DFT results

Q: What does GGA-PBEsol give for KPb2PCl2 (P-6m2) (at 4 GPa)?
A: The V/N is 25.6 Å^3/atom.

Q: What does PET-MAD-S 1.6 (machine-learned potential) give for CdHgS2 (P3m1) (+2.4% biaxial strain in the (10-10) plane, other dimensions held)?
A: The energy relative to the unstrained structure is 10.98 meV per atom and the mean in-plane stress (negative in compression) is 2.722 GPa.

Task: estimate the PBE+D3(BJ) result for SnSeTe (R3m) (on the lattice of MoSeTe).
Answer: lowest optical phonon frequency at Γ (imaginary shown as negative) 70.17 cm-1

Q: What does GW (G0W0@PBE) give for InAlS3 (Cm) (-3% uniaxial strain along [010])?
A: The theoretical E_g (direct) is 2.643 eV.

Q: What does MACE-MPA-0 (machine-learned potential) give for Sr2GeMnO6 (P-3m1) (at 4.5 GPa) (remark: not the ground state)?
A: The V/N is 12.4 Å^3/atom.

Q: What does MACE-MPA-0 (machine-learned potential) give for Pb3NP (Pm-3m)?
A: The lowest optical phonon frequency at Γ (imaginary shown as negative) is -234.7 cm-1.

Task: estimate the GGA-PBEsol result for MgCdZnO3 (P3m1) (-2% biaxial strain in the (0001) plane).
Answer: V/N 10.4 Å^3/atom

Q: What does GGA-PBE give for TiTaAl4 (Amm2)?
A: The a-axis lattice constant is 4.002 angstrom, the b is 3.930 angstrom, the lattice parameter c is 12.25 angstrom, the crystallographic density D_x is 5.804 g/cc, the average nearest-neighbour interatomic distance is 2.729 angstrom and the minimum first-shell distance around Ta is 2.745 angstrom.

Task: estimate the GGA-PBE result for Mg2CdZn2O5 (R3m) (+2.25% biaxial strain in the (10-10) plane, other dimensions held).
Answer: theoretical bandgap energy 0.58 eV

Q: What does r2SCAN meta-GGA give for ordered NiSi0.25Ge0.75 (Pm) (+1% biaxial strain in the (001) plane)?
A: The theoretical bandgap energy is 0.00 eV.

Q: What does GW (G0W0@PBEsol) give for RbZnF3 (Pm-3m) (on the lattice of RbCdF3)?
A: The theoretical E_g (direct) is 6.801 eV.

Q: What does GGA-PBEsol give for an ultrathin sheet of PdTaNbS6 (+6% uniaxial strain along a shortest lattice vector, other dimensions held)?
A: The vacuum work function is 5.96 eV.

Q: What does r²SCAN+D3(BJ) give for ordered WSe0.75Te1.25 (Pm) (+1% biaxial strain in the (001) plane)?
A: The theoretical bandgap energy is 0.00 eV.

Task: estimate the GGA-PBEsol result for Y2Ru3Ni (R-3m) (+3% biaxial strain in the (11-20) plane, other dimensions held).
Answer: mean density of states in a window of roughly ±0.2 eV centred on E_F 0.814 states/eV per atom, energy relative to the unstrained structure 30.43 meV per atom and mean in-plane stress (negative in compression) 9.337 GPa

Task: estimate the DFT-LDA result for La2CrMnS6 (Fm-3m) (on the lattice of La2TiMnS6).
Answer: mean density of states in a window of roughly ±0.2 eV centred on E_F 0.322 states/eV per atom, spin polarization around the Fermi energy 67.83 % and largest local spin magnetic moment μ_spin 3.510 μ_B

Task: estimate the GGA-PBEsol result for antifluorite Rb2S (Fm-3m).
Answer: theoretical E_g (direct) 2.427 eV

Q: What does GGA-PBE give for CdZn3S2Te2 (P-4m2) (+0.8% biaxial strain in the (001) plane)?
A: The energy relative to the unstrained structure is 0.432 meV per atom and the mean in-plane stress (negative in compression) is 0.470 GPa.

Task: estimate the GGA-PBEsol result for a sheet of Bi2InSbS6.
Answer: ΔE_f -0.38 eV atom⁻¹

Task: estimate the GGA-PBE result for ordered Ga0.5Al0.5As (P-4m2) (on the lattice of GaAlP2).
Answer: ε_s 12.0

Q: What does r2SCAN meta-GGA give for AgInBi (Imm2) (+2% uniaxial strain along [010])?
A: The a-axis lattice constant is 3.185 angstrom, the b is 4.453 angstrom, the lattice parameter c is 10.67 angstrom, the crystallographic density D_x is 9.471 g/cc, the average nearest-neighbour interatomic distance is 3.127 angstrom and the minimum first-shell distance around Bi is 3.185 angstrom.

Q: What does GGA-PBEsol give for TaOTe (Pmn2_1) (at 5 GPa)?
A: The V/N is 17.0 Å^3/atom.

Q: What does PBE+U give for Gd2ZnSb2 (Ibam)?
A: The V/N is 27.3 Å^3/atom.

Q: What does PET-MAD-S 1.6 (machine-learned potential) give for Ti3C2 MXene (P6_3/mmc)?
A: The ΔE_f is -0.80 eV atom⁻¹.

Task: estimate the rigid-ion Morse (force field) result for ordered Mg0.75Zn0.25O (P3m1) (-3% biaxial strain in the (11-20) plane).
Answer: V/N 11.7 Å^3/atom

Q: What does PET-OMAD-S (machine-learned potential) give for alpha-quartz SiO2 (P3_121) (+0.75% biaxial strain in the (0001) plane)?
A: The lowest optical phonon frequency at Γ (imaginary shown as negative) is 117.4 cm-1.

Q: What does PBE+D3(BJ) give for Janus SnSSe (at 1 GPa)?
A: The V/N is 23.3 Å^3/atom.

Task: estimate the MACE-MPA-0 (machine-learned potential) result for AgHZnP2O7 (P-1).
Answer: V/N 12.0 Å^3/atom

Q: What does GGA-PBE give for PdNiSi2 (Pmc2_1) (-3% biaxial strain in the (100) plane)?
A: The V/N is 13.3 Å^3/atom.

Task: estimate the HSE06@PBE result for Li2SrSiO4 (P3121) (+2.25% shear strain between [11-20] and [1-100]).
Answer: theoretical bandgap energy 6.47 eV

Q: What does r2SCAN meta-GGA give for ZrWN2 (P-6) (-1% biaxial strain in the (0001) plane)?
A: The a-axis lattice constant is 5.220 angstrom, the lattice parameter c is 5.894 angstrom, the crystallographic density D_x is 10.85 g/cc, the average nearest-neighbour interatomic distance is 2.092 angstrom, the minimum first-shell distance around Zr is 2.116 angstrom and the largest Zr–ligand distance in the first coordination shell is 2.243 angstrom.

Q: What does r2SCAN meta-GGA give for Hf4WC5 (R-3m) (+1.6% uniaxial strain along [0001])?
A: The mean density of states in a window of roughly ±0.2 eV centred on E_F is 0.169 states/eV per atom.

Task: estimate the GGA-PBEsol result for w-BN (P63mc) (+2% uniaxial strain along [11-20]).
Answer: ε_s 6.9
Experiment gives unstrained BN (phase not stated) a static permittivity of 7.1 (298 K, from infrared measurement).